First-principles data

r2SCAN+U run on CuNi2(PO4)2 [P21/c] finished: EFG V_zz (Cu) = -12.9 ×10²¹ V/m², η of the EFG at Cu = 0.09, magnitude of e²qQ/h at the Cu site = 68.6 MHz, highest pure quadrupole resonance frequency of copper = 34.3 MHz, EFG V_zz (Ni) = 5.42 ×10²¹ V/m², η of the EFG at Ni = 0.35